First-principles data

## FeZnYO₆ in P312
SevenNet-l3i5 (machine-learned potential) results
bulk modulus: 109 GPa